Er-Cu-Cd compound Er2CuCd (Fm-3m, cubic) by r2SCAN meta-GGA => bulk modulus B_0 71 GPa
MgCu2SiSeS3 (Cm, monoclinic) by r2SCAN meta-GGA => bulk modulus B_0 77 GPa
Mg3MoO6 (magnesium molybdenum oxide) (R3, rhombohedral) by r2SCAN meta-GGA => bulk modulus B_0 150 GPa
simple cubic BiBaO3 by r2SCAN meta-GGA => bulk modulus B_0 122 GPa; vs measured: BiBaO3 (C2/m): bulk modulus = 157 GPa (high-pressure X-ray diffraction)
IrCs2OCl5 (Cmcm, orthorhombic) by r2SCAN meta-GGA => bulk modulus B_0 15 GPa
ScCrO3 (scandium chromium oxide) (R3c, rhombohedral) by r2SCAN meta-GGA => bulk modulus B_0 205 GPa
Zr-Ni-Ru compound Zr2NiRu (Fm-3m, cubic) by r2SCAN meta-GGA => bulk modulus B_0 162 GPa
Cs3SbS3 (P213, cubic) by r2SCAN+rVV10 => bulk modulus B_0 15 GPa
BiInS4 (bismuth indium sulfide) (P2/m, monoclinic) by r2SCAN+rVV10 => bulk modulus B_0 38 GPa
Sn3SrO2F10 (C2/m, monoclinic) by r2SCAN meta-GGA => bulk modulus B_0 56 GPa
Y2ZrN3 (yttrium zirconium nitride) (C2/m, monoclinic) by r2SCAN meta-GGA => bulk modulus B_0 200 GPa
Si2CN4 (Pba2, orthorhombic) by r2SCAN+rVV10 => bulk modulus B_0 63 GPa
Ti2Ni2Sn (P42/mnm) by r2SCAN+rVV10 => bulk modulus B_0 163 GPa
Y2NiGe (yttrium nickel germanide) (P21/m, monoclinic) by r2SCAN meta-GGA => bulk modulus B_0 83 GPa
frohbergite (FeTe2) by r2SCAN meta-GGA => bulk modulus B_0 97 GPa
ZnSe2 (zinc selenide) (P-421m, tetragonal) by r2SCAN meta-GGA => bulk modulus B_0 19 GPa
WSeS (P-3m1, trigonal) by r2SCAN+D4 => bulk modulus B_0 54 GPa
Ta-Ru compound TaRu2 (I4/mmm, tetragonal) by r2SCAN meta-GGA => bulk modulus B_0 260 GPa
Sn5SbTe4 (R-3m, rhombohedral) by r2SCAN+rVV10 => bulk modulus B_0 49 GPa
AgCuTiTe3 (C2/m) by r2SCAN+rVV10 => bulk modulus B_0 47 GPa
Ni4Ta2O9 (nickel tantalum oxide) (P-3c1, trigonal) by r2SCAN+U => bulk modulus B_0 192 GPa
Mo5Cr11 (Pm) by r2SCAN+rVV10 => bulk modulus B_0 153 GPa
La-Hf-Rh compound LaHfRh (Pnma, orthorhombic) by r2SCAN+rVV10 => bulk modulus B_0 84 GPa
Bi2Ir2O7 (bismuth iridium oxide) (Fd-3m, cubic) by r2SCAN meta-GGA => bulk modulus B_0 205 GPa
La-Ni-In compound LaNi5In (P63/mmc, hexagonal) by r2SCAN meta-GGA => bulk modulus B_0 132 GPa
Hf2C (hafnium carbide) (R-3m, rhombohedral) by r2SCAN meta-GGA => bulk modulus B_0 141 GPa
Sc2CuSi3 (scandium copper silicide) (Fmmm, orthorhombic) by r2SCAN meta-GGA => bulk modulus B_0 112 GPa
ZrHfSeS5 (Pm, monoclinic) by r2SCAN meta-GGA => bulk modulus B_0 30 GPa
TiV(PO4)2 (R3) by r2SCAN+U => bulk modulus B_0 142 GPa
CrO5P (Pnma, orthorhombic) by r2SCAN+rVV10 => bulk modulus B_0 50 GPa
CaSmMgNbO6 (Pc) by r2SCAN meta-GGA => bulk modulus B_0 158 GPa
WReCoB2 (tungsten rhenium cobalt boride) (Imm2, orthorhombic) by r2SCAN meta-GGA => bulk modulus B_0 370 GPa